DFT results

compound; symmetry; system; theory; remark; result
Rb₄O; Pbam; -; optB86b-vdW; -; E_f -0.66 eV atom⁻¹
NbZn₂Ga; Cmcm; -; DFT-r2SCAN; -; "electrical resistivity of a square nanowire 8 nm wide at 300 K (r2SCAN, with any SOC correction) 28.7 μΩ-cm; r2SCAN Drude scattering time τ of electrons at 300 K, including any SOC correction 23.7 fs; phonon-limited resistivity at 77 K from the Ziman formula (r2SCAN, including any spin-orbit correction) 4.15 μΩ-cm; plasma energy ħω_p calculated with r2SCAN, including any SOC shift 2.76 eV; phonon-limited TCR at 300 K (r2SCAN, including any SOC correction) 0.363 % per K; resistivity along the most resistive direction divided by that along the least resistive (r²SCAN, any spin-orbit correction included) 2.28"
RbInSb₄; C2; temperature: 300; derived from AMSET without the carriers' screening of phonons (r²SCAN's bands fitted to HSE06's, with spin-orbit coupling), and from the phonons' Boltzmann equation (r²SCAN+rVV10); -; n-type zT_max at 600 K with κ_lat extrapolated from 300 K 2.39
Gd₂TiO₅; Pnma; -; derived from displacements and Berry phases for the dielectric response (r²SCAN); -; wavenumber of the lowest infrared-active vibration 86 1/cm
SnV2O7; Pa-3; -; DFT-r2SCAN; -; optical dielectric constant calculated with r2SCAN 3.47
O1-LiTiS₂(01-13) surface; -; -; DFT-r2SCAN; -; workfunction 3.63 eV
Ta₂CSe₂; P-3m1; spin-orbit: if heavy; the Boltzmann equation for a metal (on r²SCAN's electron-phonon coupling, with PBEsol's spin-orbit correction); -; "intrinsic (phonon-limited) resistivity ρe-ph at T = 300 K (r²SCAN plus SOC correction, if any) 53.31 μΩ-cm; phonon-limited resistivity at 300 K along the most conductive direction (r2SCAN, with any spin-orbit correction) 35.98 μΩ-cm; resistivity along the most resistive direction divided by that along the least resistive (r²SCAN, any spin-orbit correction included) 40.85; electron MFP at 300 K 6.7 nm; r2SCAN Drude scattering time τ of electrons at 300 K, including any SOC correction 9.7 fs; electrical resistivity of a square nanowire 8 nm wide at 300 K (r2SCAN, with any SOC correction) 52.0 μΩ-cm"
Ni₂AsS; P-6m2; -; DFT-PBEsol; -; K0 156 GPa
LiCa₂Ge₆; Amm2; -; DFT-r2SCAN; -; volume 20.6 Å³/atom
Mg₆MnO₈; Fm-3m; temperature: 300; Boltzmann equation in the hybrid HSE06; -; "HSE06-BTE average phonon linewidth normalized by frequency at 300 K 1.00 %; relative coherence contribution to the lattice thermal conductivity at 300 K (BTE, HSE06) 4.26 %"
ErHg₂In; Fm-3m; -; a learned potential, on a structure that the potential relaxed and DFT didn't; -; "MLIP-relaxed volume (no DFT relaxation) 22.51 Å³/atom; MLIP formation energy (MLIP-relaxed structure, no DFT relaxation) -0.434 eV atom⁻¹; energy relative to competing phases from a machine-learning potential, on a geometry optimized with the potential but not with DFT 49 meV per atom"
HfW₂O₈; P-3m1; -; DFT-HSE06; -; calculated electronic band gap 5.20 eV
FeF₃; P6₃22; -; r²SCAN+U; -; "modulus of rigidity 44 GPa; tensile modulus 107 GPa"
NbNOF₆; P-1; -; DFT-HSE06; -; calculated electronic band gap 5.23 eV
AlBO₃; P6₃22; temperature: 300, grain: 20; DFT-r2SCAN; -; c-axis κ_lat at 300 K from first-principles Boltzmann transport (r²SCAN) 31.04 W/(m·K)
WRe; P4/nmm; (112) surface; DFT-r2SCAN; -; workfunction 4.23 eV
ordered K₀.₅Na₀.₅AlSb₄; Pmn2₁; -; r²SCAN+rVV10; -; volume 31.7 Å³/atom
Cu₅(AsO₄)₃; C2/c; -; r²SCAN+U; -; "max. atomic moment 0.74 Bohr magnetons; magnetic polarization J 0.00 T; energy change from FM to the most stable non-FM ordering -27 meV per magnetic atom"
LuNbO₄; I4₁/amd; -; DFT-HSE06; -; "calculated smallest direct gap 5.74 eV; calculated Eg (with SOC) 5.71 eV; crystal density 6.52 g/cm3; decomposition energy (negative if stable) 110 meV per atom"
LuMg₂S₃; P-3m1; -; r²SCAN+rVV10, from the optical spectrum; -; Drude plasma frequency 3.65 eV
Sn(O₂)₂; I4₁/amd; -; DFT-HSE06; -; calculated electronic band gap 3.30 eV
Sb₄Te₂Se; P-3m1; -; r²SCAN+rVV10; -; E_f -0.12 eV atom⁻¹
BaPbV₂O₇; Pc; -; DFT-HSE06; -; calculated electronic band gap 4.43 eV
Y₂Zr₃N₆; C2/m; -; DFT-r2SCAN; -; net spin moment 0.00 μB per atom
TcBr₃(010) surface; Pmmn; -; r²SCAN+rVV10; -; surface energy γ 0.13 J m-2
ordered In₀.₄Al₀.₆As; Cmc2₁; -; r²SCANh; without LO-TO splitting; top zone-centre optical mode 358 1/cm
BiSnTe; Imm2; -; DFT-r2SCAN; -; K0 33 GPa
ScWN₃; R-3; -; DFT-r2SCAN; -; "modulus of rigidity 97 GPa; tensile modulus 254 GPa"
Ta₃Se₂; I4/mmm; -; DFT-PBEsol; -; E_f -0.53 eV atom⁻¹
SnTe3O8; Ia-3; -; DFT-r2SCAN; -; "minimum directional electron effective mass 1.17 m0; m*e along the heaviest axis 1.17 m0; vertical energy gap from the conduction band edge to the next band up 0.37 eV; smallest splitting between the lowest and next conduction bands near the conduction band minimum 0.18 eV; splitting between the spin-up and spin-down conduction band minima 0.00 eV; hole effective mass in the lightest direction 13.07 m0"
BaLaAg₂O₄; P4/mmm; -; r²SCAN, for the best-conducting or the mean polarisation; -; "photon energy at which the imaginary part of the interband dielectric function reaches 1 (highest-conductivity polarization or polarization average) 2.38 eV; ħω_p of the lowest plasmon (most conductive polarisation or polarisation average) 1.85 eV"
Cs₇Li₄TlTa₄O₁₆; Pm; -; r²SCANh, of the electrons alone, at long wavelengths; -; "Δn 0.022; refraction index 1.698"